The etch step *InCl2 + Cl2(g) → *InCl2-Cl + Cl (on 1 As and 1 In), where Cl is shared with In (Cl2 splitting its Cl-Cl bond; once the site has reacted with 2 Cl2) on clean (110) surface of In₀.₅Ga₀.₅As (periodic surface cell, 1.46 nm² in area) was studied in transition-state theory on r2SCAN+rVV10 (remark: not checked against measurements; a barrierless path may exist; a lower path may exist; a surface atom is also pulled from its site; the alloy is an ordered stand-in; the saddle may be that of another motion), where its log10 of the rate of crossing the barrier in s⁻¹ (from the gas at 1 Torr, per free site, 600 °C) equals 4.6, its log10 of the rate constant of crossing the barrier in s⁻¹ (from an intermediate, 25 °C) equals 7.1, its log10 of the rate constant of crossing the barrier in s⁻¹ (from an intermediate, 250 °C) equals 9.2 and its log10 of the rate constant of crossing the barrier in s⁻¹ (from an intermediate, 600 °C) equals 10.4.

the elementary step Ti(CH₃CH(CH₃)O)* ⟶ Ti* + CH₃CH(CH₃)O* on Si/Ti-terminated Ti₅Si₃(0001) was studied in rev-vdW-DF2 (remark: the program warned about an electronic state), where its Ti-O distance in the transition state (breaking bond) equals 3.36 Å, its magnitude of the transition state's imaginary frequency (rigid slab) equals 52 cm-1, its net Bader charge on the adsorbate in the transition state equals 0.29 e and its zero-point correction to the forward barrier equals -0.02 eV.

An I atom (bonded to Hf of the surface) of intact adsorbed SiI4 on surface-hydroxylated m-HfO₂(-111) (2.3 OH_t and 2.3 OH_br per nm²) (adsorbate coverage of 0.76 per nm²) was studied in r2SCAN on r2SCAN+rVV10 geometries (remark: partly dissociated, with a bond stretched by over 18%; at best metastable, as a reacted form is lower), where its Bader charge of I (ground state) equals -0.52 e, its Bader charge of I (with the core hole, counting its charge) equals 0.08 e and its adsorbate's gain of Bader electrons with the core hole (which overstates the charge transfer) equals 0.20.

Within HSE06, a V_N carrying 2 extra H atoms near the Si₃N₄ interface with the polar faces of GaN (1.5 Å into amorphous Si₃N₄ from interface 1 (Ga face, (0001), of GaN)) (remark: one site in one model; the defect moves or rebonds away from this site; not checked against measurements) is found to have a binding energy (positive if bound) relative to 2 separate atoms of interstitial H 1.8 Å into the amorphous Si3N4 (Fermi level at mid-gap of GaN) of -2.55 eV and a binding energy (positive if bound) relative to 2 separate atoms of interstitial H 1.8 Å into the amorphous Si3N4 (Fermi level at the CBM of GaN) of -0.28 eV.

Within r2SCAN with a full core hole, an O atom (neighbours In at 2.10 Å (which has 5 O), In at 2.13 Å (5 O), In at 2.22 Å (6 O), In at 2.31 Å (6 O)) in non-crystalline In–Ga–Zn oxide with [In]:[Ga]:[Zn] = 2:3:1 (defect-free, melt-quenched sample 2, broadened by 1 eV, energy scale aligned to the experimental peak of ZnO) (remark: such values missed their lab check; a learned potential made the glass) is found to have an onset of the O K-edge absorption (where the cross-section reaches 0.25 Mb) of 531.92 eV, a centroid of the O K-edge absorption (over 528 to 548 eV) of 538.18 eV, a peak energy of the O K-edge absorption (1st of 3 peaks) of 533.1 eV, a peak energy of the O K-edge absorption (2nd of 3 peaks) of 537.6 eV and a peak energy of the O K-edge absorption (3rd of 3 peaks) of 544.9 eV.

Within PBEsol on HSE06 geometries, the Fe_Ga-Sc_Ga associate in gallium nitride (charge 0, spin 5/2, about C1 symmetry, nucleus: Ga with 4 N at 1.94 to 1.95 Å, 3.21 Å from the atom with the most spin) (remark: the sign means little, as η is near 1) is found to have a quadrupole coupling eQVzz/h of ⁶⁹Ga of -1.95 MHz.

Within RPBE//rev-vdW-DF2, the reaction Ru(Me-amd)(CO)* → Ru(CO)* + Me-amd* on Ru(10-15) precovered with 11.8 O per nm² (1.35 nm² cell, Me-amd: N,N'-dimethylacetamidinate) (remark: this method puts whole depositions too far uphill; the layer rearranges into a higher form than its reference, and a lower one may exist; the search may have missed a lower arrangement of the layer) is found to have a reaction energy (each species adsorbed separately) of -0.57 eV.

the decomposition of chemisorbed or physisorbed HfI₃ to surface-bound HfI₂ and I on Hf/N-terminated HfN(100) was studied in rev-vdW-DF2 (remark: this method puts whole depositions too far uphill), where its reaction energy (each species adsorbed separately) equals -0.07 eV.

Within PBEsol + Landauer transport, the Σ11 (7 7 10)/(1 1 14)[1-10] asymmetric tilt grain boundary in bcc W (remark: the same calculation in r2SCAN missed its lab check) is found to have a specific resistance of 1.54 fΩ m², a mean electron reflection probability (incident from the (7 7 10) grain) of 58.5 %, a mean electron reflection probability (incident from the (1 1 14) grain) of 60.0 % and a Landauer conductance per area of 0.3849 ×10¹⁵ S/m².

Within optB88-vdW//rev-vdW-DF2, the reaction AlH(CH3)2* → Al(CH3)2* + H* on Al-terminated γ-TiAl(110) precovered with 17.5 Al per nm² (slab area 1.37 × 10⁻¹⁴ cm² per cell) (remark: this method puts whole depositions too far uphill; an adsorbed state may be short-lived) is found to have a reaction energy (each species adsorbed separately) of 0.33 eV.

Within LDA, wurtzite-structure ZnO with 16.7% of its cation sites occupied by Ca (no applied stress, one quasirandom Zn₄₀Ca₈O₄₈ supercell, single-domain homogeneous reversal by way of the h-BN-type structure) (remark: not checked against measurements) is found to have a switching barrier of 90.2 meV per formula unit, an energy of the reversed state relative to the start, with the dopants left in place of 0.9 meV per formula unit and a spontaneous polarization (half the charge switched along c) of 78.9 μC/cm².

The Cl_S-N_S associate in 2H-molybdenum disulfide (2H polytype, at the measured lattice, charge -1, Cs symmetry, local vibrational mode: the 3rd highest of 4) was studied in PBEsol, where its harmonic wavenumber equals 549 cm-1.

Within HSE06, the point defect Ru_Ti in antiferrodistortive strontium titanate (charge -1, spin 1/2, about C4h symmetry, nucleus: O with 1 Ti at 1.84 Å, 1 Ru at 2.03 Å and 4 Sr at 2.75 to 2.78 Å, 2.03 Å from the atom with the most spin, mean of 2 alike) (remark: some of the distortion may be the host's own) is found to have a principal ¹⁷O hyperfine value (smallest in size) of 0.06 MHz, a principal ¹⁷O hyperfine value (middle in size) of 0.06 MHz, a principal ¹⁷O hyperfine value (largest in size) of 1.93 MHz and a core-polarization part of the isotropic ¹⁷O hyperfine coupling of -0.22 MHz.

Within r2SCAN-D4/SMD//B3LYP-D4, the aqueous cleavage of the B-N bond of B(NH2)2-NHB(NH2)2 (a cluster model of boron nitride) by water (3 further explicit waters, in pure water, associative path) (remark: this method missed its lab check; the change with temperature is unreliable) is found to have a log10 of the Eyring rate per bond in s⁻¹ (80 °C, in pure water) of -0.8 and a log10 of the Eyring rate per bond in s⁻¹ (160 °C, in pure water) of 0.1.

the aqueous cleavage of the Si-Si bond of SiH2-SiH2 in the ring SiH2(SiH2)5 (a cluster model of amorphous silicon) by HF2⁻ (3 further explicit waters, etchant at 1 mol/L, associative path) was studied in PBE0-D3(BJ)/SMD//B3LYP-D4 (remark: this method missed its lab check), where its Gibbs energy of the reactant complex relative to the separated reactants (25 °C) equals 28.3 kJ/mol, its Gibbs energy of the first transition state relative to the separated reactants (Si-F forms and 2 H transfers, 25 °C) equals 71.7 kJ/mol, its Gibbs energy of the first intermediate relative to the separated reactants (adduct, 25 °C) equals 61.0 kJ/mol, its Gibbs energy of the second intermediate relative to the separated reactants (with the bond broken and a new group on the center, 25 °C) equals 95.6 kJ/mol, its Gibbs energy of the third transition state relative to the separated reactants (2 H transfers, 25 °C) equals 107.0 kJ/mol and its Gibbs energy of the product complex relative to the separated reactants (25 °C) equals -25.4 kJ/mol.

The reaction Zn-O + H2S → Zn-SH + H-O of one molecule with one Zn-O bond in amorphous InGaZnO4 (at one 1.92 Å bond picked as typical, with the attacked Zn bonded to 4 O, and the leaving O to 1 Ga, 1 Zn and 1 In at angles of 110° and 113° to the bond) was studied in r2SCAN+rVV10 (remark: barely checked against measurements; a learned potential made the glass; other bonds change too; probably about 0.2 eV too low, to judge by coupled cluster on molecules; the search is unsure in glasses with a metal), where its transition-state energy (relative to the free gas and the empty glass) equals 4.04 eV and its activation barrier (from the molecule's lowest state beside the bond) equals 0.35 eV.

Within binary-encounter-Bethe (BEB) theory on G0W0 levels//ωB97X-D3(BJ), gaseous Hf(CH2Ph)Cl3 (name: (benzyl)trichlorohafnium) (remark: not checked against measurements) is found to have a total electron-impact ionization cross section at 70 eV of 31.0 Å², a total electron-impact ionization cross section at 100 eV of 29.8 Å², a total electron-impact ionization cross section at 200 eV of 23.2 Å², a total electron-impact ionization cross section at 500 eV of 13.4 Å² and a total electron-impact ionization cross section at 1000 eV of 8.08 Å².

An O atom (neighbours In at 2.20 Å (which has 4 O), In at 2.23 Å (6 O), In at 2.32 Å (5 O), In at 2.42 Å (5 O); 2.43 Å from the defect) at an O vacancy holding one H (charge +1; as H on metal; the missing O was bonded to 3 In; nearest metals In at 2.1 Å, In at 2.2 Å, In at 2.3 Å, In at 3.1 Å and In at 3.2 Å) in In₂O₃ in the amorphous state was studied in r2SCAN (remark: such values missed their lab check; a learned potential made the glass; the sign means little, as η is near 1), where its quadrupole coupling C_Q of ¹⁷O equals 2.22 MHz and its field-gradient asymmetry η equals 0.90.

Within transition-state theory with Eckart tunneling on r2SCAN-D4//ωB97X-D3(BJ), GeH₂(OH)₂ + H₂O → GeH(OH)₃ + H₂ (gas-phase protonolysis) (remark: the same calculation in ωB97M-V missed its lab check on rates) is found to have a log10 of the rate constant in cm³ molecule⁻¹ s⁻¹ (100 °C, high-pressure limit) of -31.6, a log10 of the rate constant in cm³ molecule⁻¹ s⁻¹ (200 °C, high-pressure limit) of -27.9, a log10 of the rate constant in cm³ molecule⁻¹ s⁻¹ (300 °C, high-pressure limit) of -25.4 and a log10 of the rate constant in cm³ molecule⁻¹ s⁻¹ (400 °C, high-pressure limit) of -23.6.

the reaction Co(Cp)* → Co(cyclo[CCHCHCHCH])* + H* on Co/Si-terminated CoSi2(110) was studied in harmonic transition-state theory on rev-vdW-DF2 (remark: this method missed its lab check on barriers), where its log10 of the forward rate constant in s⁻¹ (200 °C) equals 4.3, its log10 of the forward rate constant in s⁻¹ (300 °C) equals 6.0, its log10 of the forward rate constant in s⁻¹ (400 °C) equals 7.2 and its log10 of the backward rate constant in s⁻¹ (300 °C, per site at unit coverages) equals 6.6.

Within HSE06, interstitial H in non-crystalline In-La oxide of metal ratio In:La = 5:1 (mean of 5 sites with 2 In coordinating the site, E_F at the conduction band bottom, against ½H₂) (remark: a learned potential made the glass; not checked against measurements) is found to have a formation energy (charge -1, counting only the hydride at -1) of 1.22 eV.

P on Ag's site at the coherent twin boundary on (111) in silver (Fm-3m) (referenced to the corresponding site in the bulk crystal) was studied in r2SCAN (VASP) (remark: not checked against measurements), where its site energy (0.0 Å from the fault's middle, in hexagonal stacking) equals -0.024 eV, its site energy (2.4 Å from the fault's middle, in cubic stacking) equals -0.015 eV and its site energy (4.8 Å from the fault's middle, in cubic stacking) equals -0.001 eV.

Within r2SCAN ΔSCF, an O atom (neighbours Ga at 1.83 Å (which has 4 O), Ga at 1.90 Å (4 O), Ga at 2.12 Å (4 O); 2.57 Å from the defect) at interstitial H (charge -1; as H on metal; nearest metals Ga at 1.5 Å, Zn at 2.1 Å, Ga at 2.7 Å, Zn at 2.9 Å and Ga at 3.1 Å) in amorphous Ga-Zn-O with Ga:Zn = 1:1 (remark: not checked against measurements; a learned potential made the glass; usually not the lowest form at this charge; includes a lasting rearrangement of the glass; without the cell's charged background, about 0.2 eV higher per unit of positive charge) is found to have a core-level O 1s binding-energy shift (relative to its element's mean in the defect-free film) of 0.23 eV.

Within HSE06, the point defect Co_Ti in rutile titanium dioxide (total spin moment of 3 μB in the +2 charge state and 2 μB in the +1 charge state) (remark: the same atoms are lower as another defect; one charge is never the lowest (negative U); depends on the cell's size; the host itself traps this carrier about as well) is found to have a transition level above valence band (+2/+1) of 0.52 eV and a transition level below conduction band (+2/+1) of 2.90 eV.